Calculated properties

Calculations on B on C's site next to Cl on C's site in 4H-SiC (P63mc) (4H polytype, charge -1, spin 1/2, on the hexagonal site of C and the quasi-cubic site of C, about C1 symmetry, nucleus: B with 4 Si at 1.86 to 1.93 Å, part of the defect, 5.34 Å from the atom with the most spin) with r2SCAN on HSE06 geometries yield an e²qQ/h for ¹¹B of -0.38 MHz and an atomic spin population (Voronoi partitioning) of 0.002 electrons. With r²SCAN, we obtain for polar orthorhombic (Pca21) Hf0.5Zr0.5O2 with Ce on 12.5% of the cation sites (ε = +2% (biaxial), (001) film, Hf14Zr14Ce4O64 SQS supercell, uniform P reversal along the tetragonal-mediated path) (remark: not checked against measurements) an energy of the switched state relative to the initial state, with the dopant sites unchanged of 2.9 meV per formula unit and a ½ΔP on switching, c-axis component of 38.1 μC/cm². Calculations on the (301) surface of Co (Fm-3m) (unreconstructed, vicinal to (100)) with LDA on rescaled PBEsol geometries (remark: not checked against measurements) yield an E_surf of 3.42 J/m2. In the lab, Co (Fm-3m) shows a mean surface energy of 2.282 J/m² (high temperature, near melting point). With ωB97X-D3(BJ), we obtain for the first-order saddle point on the gas-phase ligand-exchange pathway from SiBr4 + SiH2I2 to SiBr3I + SiH2BrI (reaction path with 2S+1 = 1) an interatomic distance R(Si-Br) of the cleaving bond of 2.78 Å, a Mayer bond order of the breaking Si–Br bond of 0.43, an interatomic distance R(Si-I) of the cleaving bond of 2.54 Å, a Mayer bond order of the breaking Si–I bond of 0.82, an interatomic distance R(Si-I) of the incipient bond of 2.51 Å and a Mayer bond order (MBO) of the Si–I bond being formed of 0.92. Calculations on the indium-magnesium pair (In_Ga–Mg_Ga) in β-gallium oxide (C2/m, no. 12) (charge 0, spin 1/2, on the Ga site with 6 O at a mean 2.00 Å and the Ga site with 6 O at a mean 2.00 Å, about C1 symmetry, nucleus: In with 6 O at 2.08 to 2.20 Å, part of the defect, 4.8 Å from the atom with the most spin) with PBEsol on HSE06 geometries (remark: the isotropic part lacks core polarization) yield a ¹¹⁵In isotropic hyperfine constant of -13.0 MHz and an axial component of the ¹¹⁵In hyperfine tensor, (A∥ − a_iso)/2 of 0.68 MHz. Calculations on interstitial H in amorphous In-Zn-O with an In/Zn atomic ratio of 5/1 (174-atom supercell, sample 5) with HISS + transition-state theory with r2SCAN prefactors (remark: a learned potential made the glass; the activation energy is too high, to judge by measurements) yield a log10 D0 (cm²/s), q = +1, 100–400 °C of -0.4. With DD-r2SCAN, we obtain for the silicon-silicon pair (Si_Hf–Si_Hf) in monoclinic hafnium oxide (M_tot = 0 μ_B at q = -2, M_tot = 1 μ_B at q = -3, metastable state at q = -2) (remark: a lower electronic state was found; one charge is never the lowest (negative U); the pair isn't bound at some charges; such values missed their lab check) an E_opt (vertical), electron photoionization to the conduction band from charge -3 of 2.97 eV. Calculations on interstitial H (charge 0; spin moment 1 μB; 1.5 Å into the amorphous SiO2 from the interface at the Si face (0001) of 4H-SiC; nearest its centre are H at 0.0 Å, C at 1.1 Å and H at 1.7 Å) in a stack of nitrided SiO2 layer on the basal faces of 4H-SiC with PBEsol on HSE06 geometries (remark: atoms' shifts narrowly missed their lab check; one small model of the interface; includes a wider rearrangement of the stack; atoms move off their sites) yield a defect-induced initial-state ΔEB(C 1s) for one atom at a distance of 1.1 Å from the defect center of -0.83 eV, a defect-induced initial-state Si 2p binding-energy shift for one atom 2.5 Å from the defect center (lower-valued of 2 site types at that distance) of -0.05 eV, a defect-induced Si 2p core-level binding energy shift (initial-state approximation, single atom at 2.5 Å from the defect centre, higher-valued of 2 groups there) of 0.07 eV, a defect-induced initial-state ΔEB(O 1s) for one atom at a distance of 2.5 Å from the defect center of -0.07 eV, a defect-induced initial-state ΔEB(C 1s) for one atom at a distance of 2.8 Å from the defect center of 1.55 eV and a defect-induced initial-state ΔEB(Si 2p) for one atom at a distance of 2.9 Å from the defect center of -0.13 eV.